Calculated properties

[DFT (r2SCAN)] In-doped (10-12)[1-210] symmetric tilt GB in hcp Ru, X_Ru substitutional at the GB, distance to GB plane 2.9 Å, one X atom per 0.69 nm² (remark: this method missed its lab check): segregation energy from a substitutional site in bulk Ru (negative if bound) = -0.23 eV